## gas-phase ligand exchange between VCl4 and Si2H6 to form VHCl3 and SiH3SiH2Cl
transition-state theory with Eckart tunneling on CCSD(T)//ωB97X-D3(BJ) results
remark: not checked against measurements; its basis overbinds saddles with such heavy atoms, so the barrier is probably too low
log10 of the rate constant in cm³ molecule⁻¹ s⁻¹ (100 °C, high-pressure limit): -29.0
log10 of the rate constant in cm³ molecule⁻¹ s⁻¹ (200 °C, high-pressure limit): -25.8
log10 of the rate constant in cm³ molecule⁻¹ s⁻¹ (300 °C, high-pressure limit): -23.7
log10 of the rate constant in cm³ molecule⁻¹ s⁻¹ (400 °C, high-pressure limit): -22.2

## monoclinic HfO2 in #14, Te-for-O substitution, charge -1, spin 1/2, on the O site with 3 Hf at a mean 2.08 Å, about C1 symmetry, nucleus: Hf with 7 O at 2.05 to 2.24 Å, 3.45 Å from the atom with the most spin
DFT-HSE06 results
remark: hardly checked against measurements for such a metal; the orbital term is left out, and may be large; the isotropic part lacks core polarization
principal ¹⁷⁷Hf hyperfine value (smallest in size): 8.08 MHz
principal ¹⁷⁷Hf hyperfine value (middle in size): 8.83 MHz
principal ¹⁷⁷Hf hyperfine value (largest in size): 9.12 MHz

## a Si vacancy near the interface of SiO2 on Si(111), 1.9 Å into the Si from interface 1, at a site bonded to 4 Si
DFT-HSE06 results
remark: one site in one model; a nearby site is lower; a lower state of another sort isn't counted; the carrier is trapped on other atoms nearby; this method missed its lab check
transition level above valence band of Si (0/-2): 1.02 eV
transition level below conduction band of Si (0/-2): 0.10 eV
transition level above valence band of amorphous SiO2 (0/-2): 4.52 eV
transition level below conduction band of amorphous SiO2 (0/-2): 2.95 eV

## Li atom inserted into amorphous Ta50C25N25, relaxation started from the biggest holes in the network, averaged over sites
RPBE on r2SCAN geometries results
remark: the same calculation in r2SCAN missed its lab check; a learned potential made the glass; other atoms move most in some hops; the glass settled further at some sites; single hops understate the barrier to diffusion
barrier of the easiest single hop: 1.68 eV
solution energy at the easiest hop's saddle (against bulk Li): 1.24 eV

## near-interfacial H_i defect in the a-HfO2/single-layer WSe2 heterostructure, 4.0 Å into the amorphous HfO2 from interface 1, bonded to 1 O at charge +1, bonded to 2 Hf at charge -1, Fermi level at the VBM of monolayer WSe2, against H2 molecules
r2SCAN+rVV10 results
remark: one site in one model; not checked against measurements
formation energy (charge +1): -0.34 eV
formation energy (charge -1): 1.33 eV

## Ti2AlN in #194, vacancy-mediated migration of Sb, occupying the Al lattice site, associated with a missing Al atom
DFT-r2SCAN results
magnetic moment of Sb (at the transition state): 0 μB
relaxation volume (at the transition state): 4.4 Å³
shortest Sb-Al distance (at the transition state): 2.82 Å
shortest Sb-Ti distance (at the transition state): 2.82 Å

## alpha-Al2O3, Mg-for-Al substitution neighboring a Mg-for-Al substitution, charge +1, spin 3/2, about C1 symmetry, nucleus: Al with 6 O at 1.83 to 2.01 Å, 1.83 Å from the atom with the most spin, mean of 2 alike
PBEsol on HSE06 geometries results
remark: the ground state is unsure; the isotropic part lacks core polarization
isotropic ²⁷Al hyperfine coupling a: -6.24 MHz
axial ²⁷Al hyperfine coupling b (A∥ = a + 2b): 0.20 MHz

## amorphous oxide of In and Ga in the atomic ratio 1:2, O atom (bonded to 2 In and 1 Ga; 2.99 Å from the defect) at an O vacancy holding two H (charge 0; as two H on metals; the missing O was bonded to 2 In and 1 Ga; nearest metals Ga at 1.9 Å, Ga at 2.7 Å, In at 2.9 Å, Ga at 3.2 Å and In at 3.3 Å)
HSE06 on r2SCAN geometries results
remark: such values missed their lab check; a learned potential made the glass
quadrupole coupling C_Q of ¹⁷O: 5.69 MHz

## isolated iridium adatom supported on monolayer hexagonal BN
transition-state theory on r2SCAN+rVV10 results
remark: this method missed its lab check on barriers; the search for paths was incomplete; functionals disagree on its spin; only a scale, as the barrier is under 3 kT
rate per path of hopping in the easiest direction (400 °C): 1.5e+11 s⁻¹

## amorphous oxide of In and Zn in the atomic ratio 1:1, Zn atom (with a share of the trapped electrons; neighbours O at 1.98 and 1.98 Å; H at 1.67 Å; nearest metal In at 2.57 Å; 1.53 Å from the defect) at an O vacancy with one H 2.0 Å away (charge -1; as H on metal; the missing O was bonded to 3 In and 1 Zn; the metals nearest to the vacant site are Zn at 1.5 Å, In at 2.0 Å, In at 2.3 Å, In at 2.8 Å and In at 3.0 Å)
HSE06 on r2SCAN geometries results
remark: such values missed their lab check; a learned potential made the glass; it may ionize in a larger cell; metals trap two of the electrons, and in HSE06 such forms are almost never as stable as charge +1
quadrupole coupling C_Q of ⁶⁷Zn: -9.5 MHz
field-gradient asymmetry η: 0.37

## a bilayer of SnSSe (S-Sn-Se from the bottom) on HfSe2 sliding from AbC AcB to AbC BaC stacking, sites lettered from the bottom, anions in capitals, strained to a common lattice
r2SCAN+rVV10 results
remark: not checked against measurements
interlayer binding energy (in AbC AcB stacking): 16.31 meV/Å²
sliding barrier (out of AbC AcB stacking): 19.18 meV per unit cell
sliding barrier per area (out of AbC AcB stacking): 1.582 meV/Å²
sliding barrier (out of AbC BaC stacking): 11.25 meV per unit cell
peak interlayer shear stress (out of AbC AcB stacking): 352 MPa

## SiH3Cl* → SiH3* + Cl* step on a CoSi(100) slab with Co/Si termination and 3.2 Me-amd per nm² already adsorbed, 1.56 nm² cell, Me-amd: N,N'-dimethylacetamidinate
rev-vdW-DF2 results
remark: this method missed its lab check on clean surfaces' barriers; the layer has a lower arrangement that the search missed; the clean surface's cell may differ in width
energy of the transition state less that on the clean surface, both relative to the gas: 1.24 eV